Computed values

formula; system; functional; remark; result
clean (111) surface of iridium; band of the symmetric C-H stretch of CH2 bonded to two C (2 modes per cell) at the reacting site after the step Ru(EtCp)2 → C14H17Ru* + H* (Ru(EtCp)2 dissociates at a C-H bond of an ethyl's CH3), A_cell = 1.0 nm²; GGA-PBEsol; "not checked against measurements; the product may have lower forms"; infrared band strength per cell for out-of-plane polarisation 2.2 km/mol
OH-terminated amorphous SiO2 (4.1 OH nm⁻²); "band of the bend of CH bonded to two C and Ru (mixed with the C-C stretch of CH bonded to two C and Ru; the highest in wavenumber of 4 such; 2 modes per cell) at the reacting site before the step O-H* + O-Ru(C5H5)* → (O)2Ru* + CpH (earlier: RuCp2 binds at O-H and loses Cp as CpH), A_cell = 1.5 nm²"; rev-vdW-DF2; "not checked against measurements; one small patch, and a learned potential made the glass"; infrared band strength per cell for out-of-plane polarisation 1.1 km/mol
hydroxylated α-Al2O3(0001), with 15.3 bridging OH per nm²; "band of the wag of CH2 bonded to C and Si (mixed with the rock of CH3 bonded to C; twist of CH2 bonded to C and Si; 2 modes per cell) at the reacting site after the step O-H* + Si(nPr)Cl3 → O-Si(nPr)Cl2* + HCl, 1.4 nm² cell"; rev-vdW-DF2; "not checked against measurements; the product may have lower forms"; infrared band strength per cell for out-of-plane polarisation 4.8 km/mol
bare Al(111); "band of the bend of CH bonded to two C (the 5th highest in wavenumber of 6 such; 3 modes per cell) at the reacting site after the step RuCp2 → Ru(C5H5)* + C5H5*, 1.1 nm² cell"; r2SCAN+rVV10; "not checked against measurements; the product may have lower forms"; infrared band strength per cell for out-of-plane polarisation 1.8 km/mol
otherwise bare Si(001)-2×1; band of the antisymmetric Si-H stretch of SiH2 bonded to two Ge (one mode per cell) at the reacting site before the step SiH2* → SiH* + H* (bridging neighbouring atoms of two dimers in one row (Ge and Ge)), A_cell = 2.4 nm²; rev-vdW-DF2; not checked against measurements; infrared band strength per cell for out-of-plane polarisation 31 km/mol
AlN(10-10) passivated with one OH group on every outermost Al and one H atom on every outermost N; "band of the symmetric Hf-N stretch of N bonded to two C and Hf (mixed with the rock of CH3 bonded to N; symmetric N-C stretch of CH3 bonded to N; one mode per cell) at the reacting site after the step O-H* + Hf(NMe2)4 → O-Hf(NMe2)3* + HNMe2, A_cell = 0.9 nm²"; r2SCAN+rVV10; "not checked against measurements; noisy force constants; the product may have lower forms"; infrared band strength per cell for out-of-plane polarisation 4.8 km/mol
OH-terminated amorphous InGaZnO4 (6.9 OH nm⁻²); band of the antisymmetric deformation of CH3 bonded to Si (4 modes per cell) at the reacting site before the step O-H* + O-SiMe2(NMe2)* → (O)2SiMe2* + HNMe2 (earlier: SiMe2(NMe2)2 binds at O-H and loses NMe2 as HNMe2), A_cell = 1.2 nm²; GGA-PBEsol; "not checked against measurements; one small patch, and a learned potential made the glass"; infrared band strength per cell for out-of-plane polarisation 0.0 km/mol
aminated monoclinic HfO2(001), with 3.8 bridging NH2 and 3.8 bridging OH per nm²; "band of the bend of NH bonded to two Hf and Si (mixed with the Si-N stretch of NH bonded to two Hf and Si; rock of CH3 bonded to Si; the lower in wavenumber of 2 such; 2 modes per cell) at the reacting site after the step N-H* + SiMe3(NMe2) → N-SiMe3* + HNMe2, 1.1 nm² cell"; GGA-PBEsol; "not checked against measurements; the product may have lower forms"; infrared band strength per cell for out-of-plane polarisation 6.9 km/mol
Ru(0001) with hcp-site O at one-quarter-monolayer coverage in a (2×2) arrangement; "band of the bend of CH bonded to two C and Pt (the 2nd highest in wavenumber of 5 such; one mode per cell) at the reacting site after the step Pt(MeCp)Me3 → C9H15Pt* + H* (Pt(MeCp)Me3 dissociates at a C-H bond of the ring's methyl), A_cell = 1.0 nm²"; r2SCAN+rVV10; "not checked against measurements; the product may have lower forms"; infrared band strength per cell for out-of-plane polarisation 0.0 km/mol
clean (110) surface of molybdenum; "band of the antisymmetric N-C stretch of CH3 bonded to N (mixed with the rock of CH3 bonded to N; one mode per cell) at the reacting site after the step SiMe3(NMe2) → SiMe3* + NMe2*, A_cell = 1.1 nm²"; rev-vdW-DF2; "not checked against measurements; the product may have lower forms"; infrared band strength per cell for out-of-plane polarisation 0.0 km/mol
β-Si3N4(0001) functionalized with NH2 at 6.0/nm² and NH at 6.0/nm²; band of the scissor of NH2 bonded to Si (4 modes per cell) at the reacting site before the step Ru(chd)(CO)3 → Ru(chd)(CO)2* + CO (chd = 1,3-cyclohexadiene), A_cell = 1.5 nm²; GGA-PBEsol; "not checked against measurements; rough, from few k-points"; in-plane IR intensity per cell (x + y) 35 km/mol
bare InP(110); band of the In-Cl stretch of Cl bonded to In (one mode per cell) at the reacting site after the step MoO2Cl2 → MoO2Cl* + Cl*, 1.5 nm² cell; GGA-PBEsol; "not checked against measurements; the product may have lower forms; rough, from few k-points"; in-plane IR intensity per cell (x + y) 50 km/mol
clean (111) surface of copper; "band of the bend of CH bonded to two C and Ru (mixed with the C-C stretch of CH bonded to two C and Ru; the highest in wavenumber of 6 such; 2 modes per cell) at the reacting site after the step RuCp2 → Ru(C5H5)* + C5H5*, A_cell = 0.9 nm²"; r2SCAN+rVV10; "not checked against measurements; the product may have lower forms"; infrared band strength per cell for out-of-plane polarisation 0.0 km/mol
hydroxylated hexagonal La2O3(0001), with 10.0 OH per nm²; "band of the bend of OH bonded to three La (mixed with the bend of OH bonded to two La; the 2nd highest in wavenumber of 3 such; 2 modes per cell) at the reacting site before the step O-H* + MoO2Cl2 → O-MoO2Cl* + HCl, 1.2 nm² cell"; r2SCAN+rVV10; "not checked against measurements; one of several forms of this termination"; infrared band strength per cell for out-of-plane polarisation 29 km/mol